First-principles data

## Bi₄Cd₃Cu₄Sn (P-43m, no. 215)
MACE-MPA-0 (machine-learned potential) results
volume: 23.8 Å³/atom